First-principles data

Ta3Te2 [I4/mmm], (001) surface plane
functional: DFT (r2SCAN)
adsorption energy E_ads of H at the r2SCAN level: 0.37 eV
adsorption energy E_ads of Cl at the r2SCAN level: 0.05 eV
E_ads(H) − E_ads(Cl) (r2SCAN): 0.31 eV

PtGe4 [Ccce], (010) surface plane
functional: DFT (r2SCAN)
adsorption energy E_ads of H at the r2SCAN level: -0.13 eV
adsorption energy E_ads of O at the r2SCAN level: 0.15 eV
E_ads(H) − E_ads(O) (r2SCAN): -0.27 eV